crystal & space group & functional & remark & highest zone-center phonon [cm⁻¹] \\
\hline
N$_{8}$Si$_{3}$Ti$_{3}$ & P$\bar{6}$, no. 174 & PET-OMat-S (machine-learned potential) & without LO-TO splitting & 931 \\
HfO$_{6}$Sn$_{2}$Zr & P4/mmm, no. 123 & MACE-MPA-0 (machine-learned potential) & without LO-TO splitting & 745 \\